compound & space group & case & method & directional harmonic mean hole mass ⟨1/mh*⟩⁻¹ [m₀] \\
\hline
B6As5Sb & #6 & (100)-plane biaxial strain: -1% & TASK & 0.200 \\